Simulation summary

According to SCAN, ilmenite-type MnSnO$_3$ has a largest spin moment on one atom of 4.510 μB.